DFT results

tetragonal CuCsC2 [P4/mmm] by rev-vdW-DF2 -> theoretical band gap 1.6 eV
rhombohedral CaLa [R-3m] by HSE06 hybrid DFT -> theoretical band gap 0.0 eV
tetragonal WCrSr2O6 [I4/m] by PBEsol+DMFT -> theoretical band gap 0.0 eV
KAlSi [P63/mmc] by DFT-LDA -> theoretical band gap 0.3 eV